Computed values

Crystal	Space group	System	Method	Remark	Density of states N(E) averaged over approximately E_F ± 0.4 eV [states/eV per atom]
Rh3Ge2	P-3m1, trigonal	Si replacing Ge, 1/12 substitution	r2SCAN	doubtful	0.299
Ru3PtAl4	Pmmm	Ge substituting for Al (next to 6 Al, 2 Pt and 6 Ru), 1 in 16	mBEEF	-	0.414
B2 PdAl	Pm-3m, cubic	Hf replacing Pd, Hf doping level: 3.7%	r2SCAN	-	0.327
TaW4	I4/m, tetragonal	-	r²SCAN+SOC	-	0.350
W6AgRh17	C2	-	HSE06	-	0.515
TaNbGe	Pnma, orthorhombic	Si replacing Ge, 1/8 substitution	HISS	-	0.269
BaPtAl2	Cmcm, orthorhombic	neutral vacant Ba site, 32-atom supercell	r²SCAN+SOC	-	0.468
Pt2S2SeTe	P2/m	neutral Te vacancy, 24-atom cell	r2SCAN	-	0.236
Cu11Ga3	Pm, monoclinic	neutral vacant Cu site (site 4 of 6), 28-atom supercell	r2SCAN	-	0.296
FeCoPd2P2	P-4m2, tetragonal	Ag replacing Pd, 1/8 substitution	HSE06	-	0.289
MgZr3N	Pmmm	-	HSE06	-	0.428
La6IrTe2	P31m, trigonal	neutral vacant Te site, 27-atom supercell	r²SCAN+D3(BJ)	-	1.049